Computed values

InGaZnO4 in the amorphous phase, Ga atom (bonded to 4 O; 3.93 Å from the defect) at an O vacancy holding one H (charge +1; as H on metal; the missing O was bonded to 1 In, 1 Ga and 2 Zn; nearest metals Ga at 1.9 Å, In at 2.3 Å, Zn at 2.6 Å, Zn at 3.1 Å and In at 3.6 Å); DFT-r2SCAN (remark: not checked against measurements; a learned potential made the glass; includes a lasting rearrangement of the glass; without the cell's charged background, about 0.2 eV higher per unit of positive charge; with the core hole its sign may differ); Ga 1s binding energy shift without final-state effects, relative to the Ga average in the defect-free film: -0.35 eV; initial-state chemical shift of the Ga 1s XPS binding energy from the same atom's defect-free value: -0.44 eV
Ga2O3 in the amorphous phase, Ga atom (bonded to 5 O; 2.97 Å from the defect) at interstitial H (charge -1; as H on metal; nearest metals Ga at 1.5 Å, Ga at 2.9 Å, Ga at 2.9 Å, Ga at 3.0 Å and Ga at 3.0 Å); DFT-r2SCAN (remark: not checked against measurements; a learned potential made the glass; usually not the lowest form at this charge; includes a lasting rearrangement of the glass; without the cell's charged background, about 0.2 eV higher per unit of positive charge; with the core hole its sign may differ); Ga 1s binding energy shift without final-state effects, relative to the Ga average in the defect-free film: -0.06 eV; initial-state chemical shift of the Ga 1s XPS binding energy from the same atom's defect-free value: 0.11 eV